With r2SCAN+rVV10, we obtain for Ag₃PSe₄ in I-42m (remark: has imaginary modes; without LO-TO splitting) a highest optical phonon frequency at Γ of 381 cm⁻¹. With DFT-r2SCAN, we obtain for SmTiO3Cl in C2/m (remark: without LO-TO splitting) a highest optical phonon frequency at Γ of 761 cm⁻¹.